First-principles data

| Crystal | Space group | Functional | Mass of H2 liberated in step 1 per unit mass of starting material [%] |
|---|---|---|---|
| Na3RhH6 | P21/c, No. 14 | r2SCAN | 3.40 |